Calculated properties

compound & system & functional & remark & reaction energy (electronic) [eV] & reaction free energy at 200 °C with each gas at 1 bar [eV] & reaction free energy at 300 °C with each gas at 1 bar [eV] & reaction free energy at 400 °C with each gas at 1 bar [eV] \\
\hline
reaction Ir(MeCp)(chd)(g) + 12 H2O(g) → Ir(s) + C6H6(g) + 6 CO2(g) + 33/2 H2(g) & chd: 1,3-cyclohexadiene & RPBE//rev-vdW-DF2 & this method missed its lab check, putting depositions too far uphill & 4.09 & -4.34 & -5.49 & -6.68 \\
reaction Ti(N(CH3)2)3Cp(g) + 2 SiHCl3(g) + 8 H2(g) → TiSi2(s) + 3 HCN(g) + 8 CH4(g) + 6 HCl(g) & - & rev-vdW-DF2 & this method missed its lab check, putting depositions too far uphill & 3.03 & -1.28 & -2.25 & -3.18 \\
reaction Mo(PhEt)2(g) → Mo(s) + PhEt(g) + cyclo[C(CHCH2)CHCHCHCHCH](g) + H2(g) & PhEt: ethylbenzene & rev-vdW-DF2 & this method missed its lab check, putting depositions too far uphill & 0.06 & -1.78 & -2.12 & -2.45 \\
reaction TaH3Cp2(g) + 2 SiH4(g) → TaSi2(s) + 2 CpH(g) + 9/2 H2(g) & - & r2SCAN+rVV10//rev-vdW-DF2 & this method missed its lab check, putting depositions too far uphill & -0.42 & -2.56 & -2.99 & -3.42 \\